{"formula": "the reaction Zn(hfac)* → Zn* + hfac* on Ru(0001)", "case": "hfac: hexafluoroacetylacetonate", "xc": "rev-vdW-DF2", "remark": "the saddle has no imaginary mode on a rigid slab; an earlier saddle may be higher", "TS Zn···O distance (bond cleavage) [Å]": 2.53, "net charge on the adsorbate at the saddle point (Bader partitioning) [e]": -1.10, "ZPE(TS) − ZPE(reactant state) [eV]": -0.02}
{"formula": "acac ligand loss from Zn(acac)* to give Zn* + acac* on Co(0001)", "case": "acac: acetylacetonate", "xc": "rev-vdW-DF2", "remark": "the saddle is mainly another motion than the bond's breaking", "TS Zn···O distance (bond cleavage) [Å]": 2.03, "modulus of the imaginary harmonic frequency of the transition structure on a rigid slab [cm⁻¹]": 103, "net charge on the adsorbate at the saddle point (Bader partitioning) [e]": -0.72, "ZPE(TS) − ZPE(reactant state) [eV]": -0.08}